Computed values

| crystal | symmetry | case | theory | remark | result |
|---|---|---|---|---|---|
| Pt-Pd compound Pt3Pd2 | - | (110) surface slab, film thickness ~8 Å, {100}-oriented with respect to the parent cubic axes, Cu in place of the outermost Pd | HISS | - | density of electronic states g(E) within roughly 0.2 eV on either side of the Fermi level 0.737 states/eV per atom |
| Ag-Al compound Ag6Al | - | (101) surface slab, film thickness ~9 Å, {771}-oriented with respect to the parent cubic axes, Au in place of the outermost Ag | DFT-PBEsol | - | average nearest-neighbor distance 2.703 angstrom; thickness d from the bottommost to the topmost atom 7.863 angstrom; substituent–host nearest-neighbor distance in the film 2.517 angstrom |
| Ti-Co-Ni compound TiCo3Ni5 | Imm2 | - | DFT-PBEsol | - | density of electronic states g(E) within roughly 0.4 eV on either side of the Fermi level 1.220 states/eV per atom; degree of spin polarisation around E_F -53.48 %; max. atomic spin moment m_s 1.413 μB; TiNi8–TiCo8 mixing energy (I4/mmm endmembers as reference) 26.64 meV/atom |
| Y-Rh-Pd-In compound YRhPdIn | F-43m | Ir-on-Rh substitution, on 1 of 8 sublattice sites | DFT-r2SCAN | - | density of electronic states g(E) within roughly 0.4 eV on either side of the Fermi level 0.577 states/eV per atom |
| Sr-Pt-Zn compound SrPtZn | P-6m2 | - | DFT-HSE06 | - | density of electronic states g(E) within roughly 0.2 eV on either side of the Fermi level 0.312 states/eV per atom; average Fermi velocity 8.425 10⁵ m/s |
| L12 Fe3Ga | - | Ca-on-Ga substitution, on 1 of 8 sublattice sites | DFT-PBEsol | - | density of electronic states g(E) within roughly 0.4 eV on either side of the Fermi level 0.735 states/eV per atom; degree of spin polarisation around E_F -31.99 %; total magnetic moment per cell 55.55 μB; max. atomic spin moment m_s 2.393 μB |
| Rh2Pd13 | P-1 | - | DFT-HSE06 | - | density of electronic states g(E) within roughly 0.4 eV on either side of the Fermi level 0.633 states/eV per atom; degree of spin polarisation around E_F -72.61 %; max. atomic spin moment m_s 1.633 μB |
| La-Y-Co-In compound La3YCo2In2 | Cm | - | PET-OMat-S (machine-learned potential) | - | atomic volume 27 Å³ per atom |
| Y2ScGe2 | P4/mbm | (100) surface, 14.5 Å film | DFT-PBEsol | - | surface energy per unit area 1.6 J m-2 |
| ordered Mg2.5Zn0.5Ga | P6_3/mmc | Cu-on-Zn substitution, on 1 of 6 sublattice sites | DFT-HSE06 | - | density of electronic states g(E) within roughly 0.4 eV on either side of the Fermi level 0.239 states/eV per atom |
| niobium boride Nb3B2 | P4/mbm | Br-on-B substitution, on 1 of 12 sublattice sites | TM | doubtful: it includes the strain energy of another functional's geometry | energy of substitution 4.1 eV |
| cobalt iron silicide Co2FeSi | Fm-3m | - | DFT-PBEsol | doubtful | degree of spin polarisation around E_F -66.90 % |
| SnPt2S2Se4 | C2/m | 2D sheet, 2 layers thick | optB86b-vdW | - | electron affinity (EA) 4.8 eV |
| HfSSe | C2/m | 2D sheet, 1 ML | HISS | - | electron affinity (EA) 5.0 eV |
| lead tin telluride Pb4SnTe5 | I4/mmm | (100) slab, 9.1-Å-thick slab | DFT-HSE06 | - | E_vac − E_VBM 4.8 eV |
| yttrium oxide Y4O | Pm-3m | N-on-O substitution, on 1 of 8 sublattice sites | DFT-r2SCAN | - | energy of substitution 2.8 eV |